We ran GGA-PBEsol on the band of the Ga-O stretch of O bonded to Ga and Si (one mode per cell) at the reacting site after the step O-SiH2(NEt2)* + H2O → O-SiH2(OH)* + HNEt2 (earlier: SiH2(NEt2)2 binds at O-H and loses NEt2 as HNEt2) on amorphous InGaZnO$_4$ with 6.9 OH/nm² (A$_{cell}$ = 1.2 nm²) (remark: not checked against measurements; one small patch, and a learned potential made the glass; the product may have lower forms) and found that its infrared intensity per cell for polarization perpendicular to the surface is 3.0 km/mol.
We ran r²SCAN on wurtzite GaN with Ca on 8.33% of the cation sites and Si on 8.33% of the cation sites ((0001) film at 0% biaxial strain, one quasi-random Ga40Ca4Si4N48 cell) (remark: not checked against measurements) and found that its kt² is 1.6 %.